Calculated properties

According to r2SCAN-D4//ωB97X-D3(BJ), the gas-phase dissociative electron attachment e⁻ + Cu(NMe2) → Cu + NMe2⁻ (remark: not checked against measurements) has an E_th (thermochemical, 0 K) of 1.50 eV.